DFT results

FeIr3Ni3Ge in P4mm; MACE-MPA-0 (machine-learned potential) (remark: not the ground state; without LO-TO splitting); maximum zone-center phonon frequency (no LO-TO splitting): 222 cm⁻¹
PbZnSe2, 2D form, biaxial strain ε_∥ = +3%; DFT-LDA (remark: without LO-TO splitting); maximum zone-center phonon frequency (no LO-TO splitting): 239 cm⁻¹
TiSiO4 in I-4; MACE-MPA-0 (machine-learned potential) (remark: without LO-TO splitting); maximum zone-center phonon frequency (no LO-TO splitting): 963 cm⁻¹
ordered Zn0.5Cd0.5O in P4/mmm, +3.6% biaxial strain parallel to (100); DFT-LDA (remark: without LO-TO splitting); maximum zone-center phonon frequency (no LO-TO splitting): 454 cm⁻¹
Zr2Co2BiSb in R3m; PET-OMat-S (machine-learned potential) (remark: without LO-TO splitting); maximum zone-center phonon frequency (no LO-TO splitting): 231 cm⁻¹
CuZn3O4 in P3m1; MACE-MPA-0 (machine-learned potential) (remark: without LO-TO splitting); maximum zone-center phonon frequency (no LO-TO splitting): 491 cm⁻¹
Ti2WVO8 in Cmmm; GGA-PBEsol (remark: not the ground state; without LO-TO splitting); maximum zone-center phonon frequency (no LO-TO splitting): 738 cm⁻¹
In3ScAl2N6 in P31m, -0.8% uniaxial strain along [11-20]; GGA-PBE (remark: without LO-TO splitting); maximum zone-center phonon frequency (no LO-TO splitting): 665 cm⁻¹
ordered AlP0.5As0.5 in Pmn21; PET-OMAD-S (machine-learned potential) (remark: without LO-TO splitting); maximum zone-center phonon frequency (no LO-TO splitting): 423 cm⁻¹
ordered Si0.5Sn0.5 in Fm-3m; r²SCAN (remark: without LO-TO splitting); maximum zone-center phonon frequency (no LO-TO splitting): 185 cm⁻¹
cubic K3Sb in Fm-3m, using the K3Bi cell parameters; DFT-LDA (remark: without LO-TO splitting); maximum zone-center phonon frequency (no LO-TO splitting): 115 cm⁻¹
GaS, sheet, -1.2% biaxial strain in its plane; GGA-PBE (remark: without LO-TO splitting); maximum zone-center phonon frequency (no LO-TO splitting): 355 cm⁻¹